Calculated properties

otherwise H-passivated Si(001)-(2×1) surface, band of the Si-Cl stretch of Cl bonded to Si (mixed with the motion of the slab's own bonds; one mode per cell) at the reacting site before the step Cl* + H* → HCl(g) (with one atom from each of two neighbouring top atoms that aren't dimerised (SiH-Cl and GeH-H); each site atom also has an outer H), supercell cross-section 2.4 nm²; GGA-PBEsol; harmonic frequency 521 cm-1
NH2-functionalized (101) face of α-cristobalite SiO2 (4.9 groups/nm²), band of the symmetric N-H stretch of weakly hydrogen-bonded NH2 bonded to Si (the higher in wavenumber of 2 such; 4 modes per cell), supercell cross-section 1.6 nm²; r2SCAN+rVV10 (remark: such values missed their lab check in r2SCAN+rVV10; one of several forms of this termination); intensity-weighted band centre (harmonic) 3465 cm-1; harmonic frequency of the deuterated isotopologue (D replacing H) 2512 cm-1